* Rh4GaSi3 (R3): r2SCAN magnetization M 0.0 μ_B/atom
* CaMnSe2 (R-3m): r2SCAN+rVV10 maximum on-site magnetic moment 4.47 Bohr magnetons, magnetic polarization J 0.00 T, min(E_non-FM) − EFM -6 meV per magnetic atom
* PtSe2 (R-3m): r2SCAN+rVV10 shear elastic modulus 22 GPa, tensile modulus 57 GPa
* (110) Na15Sn4 surface (I-43d): RPBE (remark: relaxed again to a volume 8% larger than its try's) H adsorption energy (RPBE) -0.18 eV, OH adsorption energy (RPBE) -1.28 eV, E_ads(H) − E_ads(OH) (RPBE) 1.09 eV
* (011) potassium tetrasilicate surface (P-1): DD-RSH-CAM, as a correction to r2SCAN E_vac − E_VBM (DD-RSH-CAM) 7.56 eV, E_vac − E_CBM (DD-RSH-CAM) -1.90 eV
* NiAsSe3 (C2/m): r2SCAN+rVV10 maximum on-site magnetic moment 1.29 Bohr magnetons, magnetic polarization J 0.00 T, min(E_non-FM) − EFM -50 meV per magnetic atom
* (10-14) La2NiCoO6 surface (R-3): r2SCAN IP 5.1 eV
* TlLaTe2 (R-3m): r2SCAN+rVV10 cell volume per atom 37 Å^3/atom
* Hf2TiN3 (I4/mmm), interstitial helium (He_i): r2SCAN binding energy of an extra helium atom to the host lattice -4.18 eV, relaxation volume Ω_rel of an interstitial helium atom 6.0 Å³, change in total magnetic moment of the cell on adding one He atom 0.00 Bohr magnetons
* LiInGe2O6 (C2/c): r2SCAN theoretical density 4.98 g/cm3, E_hull (compound itself excluded from the hull) 5 meV/atom, cohesive energy per atom 4.80 eV/atom
* (010) Zn2GaBi5 surface (Cm): r2SCAN+rVV10 vacuum work function 4.2 eV
* (110) A15 Nb3Si surface: r2SCAN surface formation energy 2.2 J/m²